DFT results

Q: What does GGA-PBE give for ordered Sn1.5Ge0.5C (P3m1)?
A: The density of states N(E) averaged over approximately EF ± 0.4 eV is 0.189 states/eV per atom.